When the reaction O-H* + Hf(MeCp)2Me(OMe) → O-Hf(MeCp)2(OMe)* + CH4 (Hf(MeCp)2Me(OMe) = methoxo(methyl)bis(methylcyclopentadienyl)hafnium) on 4H-SiC(0001) with 1 ML of OH (one atop each surface Si) (A = 0.98 nm² per cell) is calculated with rev-vdW-DF2//r2SCAN+rVV10 (remark: r2SCAN+rVV10 missed its lab check on barriers; on the hexagonally stacked one of this polytype's two terraces; the saddle may be that of another motion), the reaction barrier from the adsorbed state is 1.16 eV and the TS energy relative to separated reactants is 0.46 eV.
We ran r2SCAN+rVV10 on the reaction Ru(EtCp)2 → C14H17Ru* + H* (by C-H scission; Ru(EtCp)2 = bis(ethylcyclopentadienyl)ruthenium) at a full inhibitor layer of aniline (bound by aniline → C6H6N* + ½ H2; 3.0 per nm²) on clean Rh(111) (A = 0.99 nm² per cell) (remark: not checked against measurements; crowded by its periodic images; r2SCAN+rVV10's magnetism here may be an artefact) and found that its reaction barrier from the adsorbed state is 1.91 eV.
When the reaction Ru(EtCp)* + H2 → RuH(EtCp)* + H* (with that H on an atom that held the fragment) on amorphous Al2O3 surface with an OH density of 7.2 nm⁻² and chemisorbed O-Ru(EtCp)* formed when Ru(EtCp)(dmpd) reacts at O-H* and releases Hdmpd (A = 1.11 nm² per cell) is calculated with ωB97M-V//r2SCAN+rVV10 (remark: not checked against measurements; a bond of the adsorbed molecule is much longer than in the gas; one patch of a glass that a learned potential made; the slab has a lower form), the reaction barrier from the adsorbed state is 1.03 eV.
When the reaction MoOCl4 → MoOCl3* + Cl* on Ru(0001), with a full layer of H in fcc hollows (1.01 nm² cell) is calculated with optB88-vdW//r2SCAN+rVV10 (remark: r2SCAN+rVV10 missed its lab check on barriers; crowded by its periodic images; the adsorbed molecule is an ion; the saddle may be that of another motion), the reaction barrier from the adsorbed state is 0.85 eV.
We ran r2SCAN+rVV10 on the reaction Mo(CO)2(NO)* + H2 → Mo(CO)(NO)(H2)* + CO on amorphous SiO2 with 4.1 OH per nm², carrying the product of O-H* + Mo(MeCp)(CO)2(NO) → O-Mo(CO)2(NO)* + MeCpH (A = 1.45 nm² per cell) (remark: not checked against measurements; one patch of a glass that a learned potential made; the saddle may be that of another motion; the slab has a lower form) and found that its reaction barrier from the adsorbed state is 1.64 eV and its TS energy relative to separated reactants is 1.33 eV.
When the reaction C4H11O3Si* + H* → Si(nBu)(OH)3 at a full inhibitor layer of butyltrihydroxysilane (bound by Si(nBu)(OH)3 + OH* → SiC4H11O3* + H2O; 4.2 per nm²) on amorphous HfO2 with 6.7 OH/nm² (A = 1.19 nm² per cell) is calculated with ωB97M-V//r2SCAN+rVV10 (remark: r2SCAN+rVV10 missed its lab check on layers' densities and losses; one patch of a glass that a learned potential made; the reference surface relaxed to a lower form), the ΔE‡ is 0.96 eV, the reaction energy ΔE, products in the adsorbed state is 0.32 eV, the energy change of reaction, with the gaseous product released from the surface is 2.70 eV and the energy required to desorb the gaseous product is 2.37 eV.
We ran r2SCAN+rVV10 on the reaction O-H* + Ru(tmm)(CO)3 → O-Ru(CO)3(tmm·H)* (Ru(tmm)(CO)3 = tricarbonyl(trimethylenemethane)ruthenium) on hydroxylated rutile SnO2(110) (4.7 terminal and 4.7 bridging OH per nm²) (A = 1.29 nm² per cell) (remark: this method missed its lab check on barriers; a lower path may exist; other bonds change too; sensitive to the slab's thickness) and found that its reaction barrier from the adsorbed state is 1.21 eV and its TS energy relative to separated reactants is 0.66 eV.
When the reaction C2F3O2* + H2O → CF3COOH + OH* at a full inhibitor layer of CF3COOH (bound by CF3COOH → C2O2F3* + ½ H2; 6.1 per nm²) on clean Cu(111) (A = 1.48 nm² per cell) is calculated with r2SCAN+rVV10 (remark: this method missed its lab check on layers' densities and losses; includes a rearrangement of the surface), the reaction barrier from the adsorbed state is 0.77 eV.
When the reaction Mo(NMe2)2(NMe2·H)* + H2 → MoH(NMe2)(NMe2·H)* + HNMe2 on amorphous Ta2O5 with 4.7 OH per nm², carrying the product of O-H* + Mo(NMe2)4 → O-Mo(NMe2)3* + HNMe2 (with further changes of bonds) (A = 1.27 nm² per cell) is calculated with rev-vdW-DF2//r2SCAN+rVV10 (remark: not checked against measurements; one patch of a glass that a learned potential made; the precursor's own reaction is doubtful; the slab has a lower form), the reaction barrier from the adsorbed state is 1.01 eV, the TS energy relative to separated reactants is 0.87 eV, the ΔE, separated reactants → adsorbed products is 0.06 eV, the reaction energy including product desorption, relative to the separated reactants is 0.72 eV and the energy required to desorb the gaseous product is 0.66 eV.
We ran rev-vdW-DF2//r2SCAN+rVV10 on the reaction N-H* + Hf(OtBu)4 → N-Hf(OtBu)3* + tBuOH (Hf(OtBu)4 = tetrakis(tert-butoxo)hafnium) on amorphous Si2N2O with 1.7 NH2, 3.4 OH and 3.4 NH per nm² (1.18 nm² cell) (remark: r2SCAN+rVV10 missed its lab check on barriers; a lower, reacted state exists; crowded by its periodic images; its edge-sharing tetrahedra may be unusually reactive; one patch of a glass that a learned potential made; the slab has a lower form) and found that its reaction barrier from the adsorbed state is 0.64 eV.
We ran r2SCAN+rVV10 on the reaction Ge-H* + Ru(tmm)(CO)3 → Ge-Ru(CO)3(tmm·H)* (Ru(tmm)(CO)3 = tricarbonyl(trimethylenemethane)ruthenium) on Ge(100)-(2×1), with one H on each dimer atom (1.28 nm² cell) (remark: this method missed its lab check on barriers) and found that its reaction barrier from the adsorbed state is 1.50 eV and its TS energy relative to separated reactants is 1.06 eV.
When the reaction HfCp(NMe2)3 → Hf(C5H5)(NMe2)2* + NMe2* (HfCp(NMe2)3 = (cyclopentadienyl)tris(dimethylamido)hafnium) on distorted bare cubic TaN(100) surface (A = 1.54 nm² per cell) is calculated with rev-vdW-DF2//r2SCAN+rVV10 (remark: r2SCAN+rVV10 missed its lab check on barriers; a structure isn't fully relaxed; includes a rearrangement of the surface; its electronic state is in doubt; the ideal slab's distortion is peculiar to this cell), the reaction barrier from the adsorbed state is 0.56 eV.
When the reaction N-H* + MoOCl4 → N-MoOCl3* + HCl on Si(100)-(2×1) with one Si–NH2 and one Si–H per dimer and all Si–NH2 sites along the same edge of the row (A = 1.18 nm² per cell) is calculated with optB88-vdW//r2SCAN+rVV10 (remark: r2SCAN+rVV10 missed its lab check on barriers; an electron probably moves on adsorption; the path was followed in a higher electronic state), the reaction barrier from the adsorbed state is 0.68 eV.
When the reaction N-H* + Ru(EtCp)2 → N-Ru(EtCp)* + EtCpH (Ru(EtCp)2 = bis(ethylcyclopentadienyl)ruthenium) at a full inhibitor layer of 1,2-ethanedithiol (bound by ethanedithiol + NH2* → C2H5S2* + NH3; 3.4 per nm²) on amorphous Si3N4, surface groups: 4.3 NH2/nm² + 4.3 NH/nm² (A = 1.16 nm² per cell) is calculated with ωB97M-V//r2SCAN+rVV10 (remark: not checked against measurements; an unconfirmed saddle; crowded by its periodic images; its edge-sharing tetrahedra may be unusually reactive; one patch of a glass that a learned potential made; the reference layer relaxed to a lower form; the slab has a lower form), the reaction barrier from the adsorbed state is 3.99 eV.
We ran rev-vdW-DF2//r2SCAN+rVV10 on the reaction Ru(acac)2* + H2 → RuH(acac)* + Hacac on amorphous TiO2 with 4.1 OH per nm², carrying the product of O-H* + Ru(acac)3 → O-Ru(acac)2* + Hacac (1.46 nm² cell) (remark: not checked against measurements; one patch of a glass that a learned potential made; the precursor's own reaction is doubtful; the saddle covers only part of the step) and found that its reaction barrier from the adsorbed state is 1.51 eV and its TS energy relative to separated reactants is 1.42 eV.
We ran optB88-vdW//r2SCAN+rVV10 on the reaction Si-H* + Hf(NEtMe)4 → Si-Hf(NEtMe)3* + HNEtMe (Hf(NEtMe)4 = tetrakis(ethylmethylamido)hafnium) on Si0.5Ge0.5(100)-(2×1):H (1 H per dimer atom) (A = 1.22 nm² per cell) (remark: r2SCAN+rVV10 missed its lab check on barriers; crowded by its periodic images; one random arrangement of the alloy) and found that its reaction barrier from the adsorbed state is 0.60 eV.
We ran rev-vdW-DF2//r2SCAN+rVV10 on the reaction C6H6N* + H2O → aniline + OH* at a full inhibitor layer of aniline (bound by aniline → C6H6N* + ½ H2; 2.7 per nm²) on bare W(110) (1.48 nm² cell) (remark: r2SCAN+rVV10 missed its lab check on layers' densities and losses) and found that its reaction barrier from the adsorbed state is 0.46 eV, its TS energy relative to separated reactants is 0.11 eV, its ΔE, separated reactants → adsorbed products is -0.80 eV, its reaction energy including product desorption, relative to the separated reactants is 1.50 eV and its energy required to desorb the gaseous product is 2.30 eV.
We ran RPBE//r2SCAN+rVV10 on the reaction Ru(EtCp)* + H2 → RuH(EtCp)* + H* (with that H on an atom that held the fragment) on TiN(111), with a full layer of O in the places of the next N, and H on one O in three, carrying the product of O-H* + Ru(EtCp)2 → O-Ru(EtCp)* + EtCpH (A = 0.93 nm² per cell) (remark: not checked against measurements; the precursor's own reaction is doubtful; the reference surface relaxed to a lower form) and found that its reaction barrier from the adsorbed state is 0.63 eV, its TS energy relative to separated reactants is 0.63 eV and its ΔE, separated reactants → adsorbed products is 0.52 eV.
We ran HSE06-D3(BJ)//r2SCAN+rVV10 on the reaction O-H* + Ru(cymene)(chd) → O-Ru(cymene)(chd·H)* (Ru(cymene)(chd) = (1,3-cyclohexadiene)(p-cymene)ruthenium) on wurtzite CoO(0001) with 5.7 bridging OH per nm² (a model of cobalt's native oxide) (1.40 nm² cell) (remark: r2SCAN+rVV10 missed its lab check on barriers; a lower path may exist) and found that its reaction barrier from the adsorbed state is 1.63 eV and its TS energy relative to separated reactants is 0.41 eV.
We ran r2SCAN+rVV10 on the reaction C4H9S* + H2O → BuSH + OH* at a full inhibitor layer of butanethiol (bound by BuSH + OH* → C4H9S* + H2O; 3.8 per nm²) on non-crystalline RuO2 skin on Ru(0001) carrying 3.8 OH groups per nm² (native oxide of ruthenium, modelled) (A = 1.57 nm² per cell) (remark: this method missed its lab check on layers' densities and losses; a higher saddle may lie on the way; a structure isn't fully relaxed; its electronic state is in doubt; one patch of a glass that a learned potential made) and found that its reaction barrier from the adsorbed state is 1.97 eV.
When the reaction RuO4 → RuO3* + O* on bare TiC(100) (1.21 nm² cell) is calculated with rev-vdW-DF2//r2SCAN+rVV10 (remark: r2SCAN+rVV10 missed its lab check on barriers; a structure isn't fully relaxed; its electronic state is in doubt), the reaction barrier from the adsorbed state is 1.07 eV and the TS energy relative to separated reactants is -2.85 eV.
We ran HSE06-D3(BJ)//r2SCAN+rVV10 on the reaction Ru(acac)(CO)2* + H2 → RuH(CO)2* + Hacac on amorphous MoO3 with 4.1 OH per nm² (a model of molybdenum's native oxide), carrying the product of O-H* + Ru(acac)2(CO)2 → O-Ru(acac)(CO)2* + Hacac (A = 1.46 nm² per cell) (remark: not checked against measurements; a lower path may exist; one patch of a glass that a learned potential made; the precursor's own reaction is doubtful) and found that its reaction barrier from the adsorbed state is 1.87 eV and its TS energy relative to separated reactants is 1.82 eV.
We ran r2SCAN+rVV10 on the reaction MoOCl4 → MoOCl3* + Cl* on pristine (110) surface of NiAl (A = 0.92 nm² per cell) (remark: this method missed its lab check on barriers) and found that its reaction barrier from the adsorbed state is 0.02 eV and its TS energy relative to separated reactants is -3.21 eV.
When the reaction MoCl5 → MoCl4* + Cl* at a full inhibitor layer of butanal (bound by butanal → C4H7O* + ½ H2; 5.4 per nm²) on clean Pt(111) (A = 1.67 nm² per cell) is calculated with rev-vdW-DF2//r2SCAN+rVV10 (remark: not checked against measurements; the adsorbed precursor is ionized, so this holds only at about one per cell; the inhibitors move aside, over an unknown barrier; the reference layer relaxed to a lower form), the reaction barrier from the adsorbed state is 1.86 eV.